Calculated properties

rhombohedral bismuth telluride (space group R-3m), molybdenum interstitial (Mo(i)) by r²SCAN+rVV10 => shortest Mo–Te separation, defect charge +3 2.85 Å